First-principles data

Crystal & Space group & Case & Functional & Remark & Result \\
\hline
Cs$_{2}$Rb$_{3}$CuSb$_{2}$ & #160 & - & optB88-vdW & - & energy of mixing from Cs5CuSb2 and Rb5CuSb2 in the R-3m structure -13.05 meV/atom \\
Hf2Mn3Fe & - & (10-10) film, about 12 Å thick (on the ordered crystal's own axes) & r²SCAN & doubtful & net magnetic moment 0.67 μB/atom \\